Simulation summary

Bi₄O₄STe [P2/m]
functional: DFT-HSE06
cell volume per atom: 19.1 Å³ per atom